{"formula": "Au3Ga4Al2", "sg": "P-3m1", "case": "(10-12) surface", "xc": "r2SCAN meta-GGA", "surface energy [J m-2]": 0.93}